BiSbTe₃ (R3m, No. 160) was studied in SevenNet-l3i5+D3(BJ) (machine-learned potential), where its C44 equals 25.00 GPa. Within PET-OMat-S (machine-learned potential), hexagonal Gd₂O₃ (P-3m1, No. 164) is found to have a C44 of 67.59 GPa. Within MACE-MPA-0 (machine-learned potential), Hf₃Co₃Ge₂Si (P-6, No. 174) is found to have a C44 of 128.9 GPa. Sn₂GeSi (P3m1, No. 156) was studied in PET-MAD-S 1.6 (machine-learned potential), where its C44 equals 23.85 GPa, its ν_H equals 0.277, its H_V (empirical estimate) equals 4.327 GPa, its isotropic aggregate V_P equals 4.318 km/s, its isotropic aggregate V_S equals 2.397 km/s and its Debye temperature from elastic constants equals 261.3 K.